r²SCAN gives beta″-Al3Mg a calculated band gap of 0.0 eV. PET-OMat-S (machine-learned potential) predicts that AuCu2SbSe4 (I-42m, tetragonal) has a V/N of 25 A^3/atom.